DFT results

r²SCAN run on amorphous InGaZnO₄ cooled from the melt at 270 K/ps, Zn atom (bonded to 4 O; to 5 O without the defect; 2.53 Å from the defect) at an O vacancy (charge 0; the missing O was bonded to 1 In, 1 Ga and 1 Zn; nearest metals Ga at 1.6 Å, In at 2.4 Å, Zn at 2.5 Å, Zn at 2.8 Å and In at 3.0 Å) (remark: not checked against measurements; a learned potential made the glass; it may ionize in a larger cell; with the core hole its sign may differ) finished: initial-state Zn 1s binding-energy shift (relative to its element's mean in the defect-free film) = 0.41 eV, initial-state Zn 1s binding-energy shift (relative to the same atom without the defect) = 0.54 eV